Simulation summary

## bare TiN(100), reaction [C5HF6O2]* + Mo(CO)6 → [C5HF6O2]Mo(CO)5* + CO at a full inhibitor layer of hexafluoroacetylacetone (enol) (bound by Hhfac → C5HO2F6* + ½ H2; 2.8 per nm²), 1.78 nm² cell
rev-vdW-DF2//r²SCAN+rVV10 results
remark: not checked against measurements; from a constrained structure, not a true saddle; its electronic state is in doubt
activation barrier from the adsorbed state: 5.29 eV